First-principles data

We ran PBEsol on the band of the bend of OH bonded to Si (the 3rd highest in wavenumber of 3 such; one mode per cell) at the reacting site before the step O-H* + O-Si(nPr)Cl2* → (O)2Si(nPr)Cl* + HCl (earlier: Si(nPr)Cl3 binds at O-H and loses Cl as HCl) on amorphous SiO₂ with a surface OH density of 4.1 nm⁻² (A_cell = 1.5 nm²) (remark: not checked against measurements; one small patch, and a learned potential made the glass; rough, from few k-points) and found that its absolute IR intensity A per cell (E ∥ surface, both directions summed) is 230 km/mol.